Computed values

With r2SCAN+rVV10, we obtain for a single H adatom on Mo(211) (remark: the slab's magnetism may be an artefact) a distance to the nearest Mo atom (at the easiest hop's saddle) of 1.85 Å, a height above the clean surface's outermost atom (at the easiest hop's saddle) of 0.65 Å, a Bader charge (at the easiest hop's saddle) of -0.44 e and a magnitude of its Hirshfeld spin moment (at the easiest hop's saddle) of 0.00 μB.